According to DFT (PBE), B2 PdMn has a magnetization M of 0.0 Bohr magnetons per atom.